Calculated properties

* AlN (aluminum nitride), calcium substitutional on aluminum (Ca_Al), charge state -1: r2SCAN shortest Ca–N distance around Ca (×3) 2.19 Å, harmonic calcium–nitrogen stretch constant for the 3 closest nitrogen atoms 8.7 eV/Å², distance between Ca and its 4th closest N neighbour 2.25 Å, k_stretch(Ca–N) for the 4th nearest N 6.8 eV/Å²
* charge-compensated wurtzite Al0.67Sc0.33N with 2.08% of the cation sites and 2.08% of the N sites vacant, fully relaxed, single Al31Sc16N47 SQS: r2SCAN low-frequency dielectric constant for E ⊥ c, clamped cell 9.61, c-axis static dielectric constant, strain-clamped 13.95
* O vacancy near the amorphous Al2O3/amorphous In3GaZn2O8 interface, 1.7 Å into the amorphous In3GaZn2O8 from interface 2, total charge +2, reaction: H in the O vacancy + H on a nearby anion → the vacancy + H2: HISS (remark: one path at one site in one model; may include a change elsewhere in the stack; not checked against measurements) forward barrier height 1.58 eV
* zinc-blende Si0.5Ge0.5 (F-43m), yttrium substitutional on silicon (Y_Si), atomically ordered alloy, net magnetization 1 μB/cell (q = 0), 0 μB/cell (q = -1): r2SCAN (remark: this method missed its lab check) charge-state transition level (0/-1) referenced to the VBM 0.22 eV, charge-state transition level (0/-1) under the CBM 0.55 eV
* gas-phase reaction GeMe3(OtBu) → GeMe2(OtBu) + Me: a collision-limit estimate on r2SCAN-D4//PBE0-D3(BJ) (remark: not checked against measurements) log10(k∞,max/s⁻¹) at 200 °C -14.7, log10(k∞,max/s⁻¹) at 300 °C -8.9, log10(k∞,max/s⁻¹) at 400 °C -4.8
* O-deficient orthorhombic Pca2_1 Hf0.75Zr0.25O2 with uncompensated vacancies on 3.12% of the O sites, fully relaxed (zero stress), one Hf24Zr8O62 SQS realization, single ferroelectric domain, Voigt axes 1 ∥ long lattice vector and 3 ∥ P counted from fluorite: r2SCAN (remark: not checked against measurements) second-order elastic constant C44 93 GPa, second-order elastic constant C55 89 GPa, second-order elastic constant C66 131 GPa
* HfN (hafnium mononitride) (Fm-3m), platinum substitutional on hafnium (Pt_Hf): r2SCAN (remark: not checked against measurements) dissolution energy of Pt with elemental bulk Pt and Hf as reference states 4.62 eV
* single gas-phase pair of neutral Ba and Hf atoms, lowest state found, E(AB) − E(A) − E(B): scalar-relativistic LDA (remark: not checked against measurements; lacks spin-orbit coupling, which matters here) E_int at R = 1.1 Å 195.7 eV, E_int at R = 1.2 Å 129.4 eV, E_int at R = 1.3 Å 86.59 eV, E_int at R = 1.4 Å 57.52 eV, E_int at R = 1.5 Å 38.13 eV, E_int at R = 1.6 Å 25.16 eV
* α-cristobalite SiO2(101) slab with 4.9 Si-bound CH3 per nm² of surface, surface Si atom (bonded to 3 O, and to F of the adsorbate; 2.3 Å below the adsorbate-free surface's top heavy atom) beside reacted XeF2 (split into CH3FXe (with CH3 from the slab, with no bond to the surface) and F (on Si)), adsorbate coverage of 0.61 per nm²: r2SCAN+rVV10 (remark: other products may be lower) min. Si-O bond distance 1.60 Å, longest Si–O bond length 1.61 Å, Si–F bond length to the adsorbate 1.59 Å
* threefold-coordinated Ga with a dangling bond, bonded to two As and one O, near the interface of Al2O3 on the Ga-terminated GaAs(001) surface, 0.8 Å into the GaAs from interface 1, the upper cation-terminated (001) face of GaAs against Al2O3, total charge +1, reaction: Ga-H + H on an anion → bare Ga + H2: r2SCAN (remark: one path at one site in one model; not checked against measurements) forward barrier height 0.68 eV, reverse activation energy 0.07 eV, energy change of the reaction (products minus reactants) 0.61 eV
* monoclinic HfO2 (P21/c), interstitial H, charge +1: r2SCAN Bader charge of one Hf atom 2.7 Å from the defect center 2.66 e, Bader charge of one O atom 2.7 Å from the defect center -1.30 e, q_Bader(O) averaged over 2 atoms 2.8 Å from the defect center -1.33 e, Bader charge of one Hf atom 2.9 Å from the defect center 2.65 e, Bader charge of one O atom 2.9 Å from the defect center -1.35 e, q_Bader(Hf) averaged over 2 atoms 3.0 Å from the defect center 2.65 e
* RuAl (Pm-3m), (430) surface, unreconstructed, vicinal to (110), second lowest-energy edge termination in PBEsol at midway chemical potentials, whose least coordinated atom is Ru with 8 neighbours, with 0.5 fewer Al atoms per period than the crystal and its terraces would have: RPBE on rescaled PBEsol geometries (remark: not checked against measurements) vacuum work function 4.4 eV
* Ru(0001)-(2×2) with 0.25 ML of O in hcp sites, C atom (in C14H17Ru; bonded to H, 2 C and Ru, and to Ru of the surface) of the adsorbed product of the step Ru(EtCp)2 → C14H17Ru* + H* (Ru(EtCp)2 dissociates at a C-H bond of an ethyl's CH3), adsorbate coverage of 0.99 per nm²: PBEsol ΔSCF on r2SCAN+rVV10 geometries (remark: not checked against measurements; the product may have lower forms) C 1s binding energy shift relative to C bonded to H, 2 C and Ru in gas-phase Ru(EtCp)2 (1.43, 1.43 and 2.18 Å from its heavy neighbors), with the adsorbate-free surface's work function added -0.05 eV
* Pb-substituted SiGe (F-43m, 3.12% Pb occupancy on the Ge site, 7.3×10²⁰ cm⁻³), long-range-ordered alloy, regularly spaced neutral dopants, constrained to the pristine r2SCAN cell, no SO coupling: LAK on r2SCAN geometries (remark: not checked against measurements) rms electron–impurity matrix element times supercell volume at momentum transfer 0.57 Å⁻¹, 0.04 eV from the band edge 4 eV Å³
* amorphous phase of In-Ga-Zn-O with 1:2:1 cation stoichiometry, In atom (bonded to 6 O; 3.59 Å from the defect) at interstitial H (charge -1; as a hydroxyl; nearest metals Ga at 2.5 Å, Ga at 2.6 Å, Ga at 2.6 Å, In at 2.7 Å and Ga at 3.4 Å): r2SCAN (remark: such values missed their lab check, which had only other elements; a learned potential made the glass; metals trap two of the electrons, and in HSE06 such forms are almost never as stable as charge +1; includes a lasting rearrangement of the glass) ¹¹⁵In quadrupolar coupling constant C_Q 180 MHz, electric field gradient asymmetry parameter 0.74
* reaction between surface-bound RhCl(PF3)2 and Al that leaves Rh(PF3)2 and AlCl adsorbed on a RhAl(110) surface terminated by both aluminum and rhodium: optB88-vdW//rev-vdW-DF2 (remark: this method puts whole depositions too far uphill) surface reaction energy ΔE, each adsorbate in its own cell -1.67 eV
* dissociation of an isolated RuF5 molecule into RuF4 and F⁻ upon capture of a free electron: CCSD(T)//ωB97X-D3(BJ) (remark: not checked against measurements; some of this molecule's thresholds have a large triples correction) thermochemical threshold at 0 K -0.87 eV
* clean (111) facet of Pt, inhibitor layer of butanal (bound by butanal → C4H7O* + ½ H2), simulation cell cross-section 1.67 nm²: r2SCAN+rVV10 (remark: this method missed its lab check on layers' densities and losses) ΔE per molecule added, θ = 0 → 0.6 nm⁻² -1.48 eV, ΔE per molecule added, θ = 0.6 → 1.2 nm⁻² -1.34 eV, ΔE per molecule added, θ = 1.2 → 1.8 nm⁻² -1.46 eV, ΔE per molecule added, θ = 1.8 → 2.4 nm⁻² -1.34 eV, ΔE per molecule added, θ = 2.4 → 3.6 nm⁻² -1.39 eV, ΔE per molecule added, θ = 3.6 → 4.2 nm⁻² -1.18 eV
* Si(100)-(2×1) fully terminated by H–Si–Si–OH dimers, all oriented the same way along the row, reaction O-H* + SiCl4 → O-SiCl3* + HCl (first ligand exchange), slab area 1.18 nm² per cell: HSE06-D3(BJ)//r2SCAN+rVV10 (remark: not checked against measurements) reactant adsorption energy (negative if bound) -0.42 eV, ΔE_rxn (separated reactants → separated products) -0.64 eV, E(adsorbed products before desorption) − E(separated reactants) -0.84 eV, desorption energy E_des of the gaseous product 0.20 eV
* gas-phase reaction SiI3OCH(CH2N(CH3)2)(CH3) → SiIOCH(CH2N(CH3)2)(CH3) + I2: CCSD(T)//PBE0-D3(BJ) (remark: not checked against measurements) reaction enthalpy ΔrH at T = 298 K 216.3 kJ/mol
* initially bare InP(110), after adsorbing 8.2 Cl per nm², removal of one surface atom as InCl3(g), 1.47 nm² cell: RPBE//r2SCAN+rVV10 (remark: not checked against measurements; a rebuilt layer, which a real surface needn't reach; an upper bound) removal energy of the most easily removed site found, with surface species providing any ligands 0.57 eV
* ZrCl4 + Si2H6 → Zr(SiH3)Cl3 + SiH3Cl (silylation, gas phase): transition-state theory with Eckart tunneling on PW6B95-D3(BJ)//ωB97X-D3(BJ) (remark: not checked against measurements) log₁₀[k∞(100 °C)/(cm³ molec⁻¹ s⁻¹)] -33.0, log₁₀[k∞(200 °C)/(cm³ molec⁻¹ s⁻¹)] -29.0, log₁₀[k∞(300 °C)/(cm³ molec⁻¹ s⁻¹)] -26.4, log₁₀[k∞(400 °C)/(cm³ molec⁻¹ s⁻¹)] -24.6
* Ni adsorbed on a freestanding phosphorene monolayer: HSE06 favored charge state with the Fermi energy at the gap centre 0.00 e, maximum stable defect charge q_max 1 e, q_min (stable charge states) 0.00 e
* AlMo3 (Pm-3n), chlorine interstitial (Cl_i): LAK + defect scattering theory (remark: not checked against measurements) Δρ0/c in the dilute limit 44.6 μΩ cm per at.%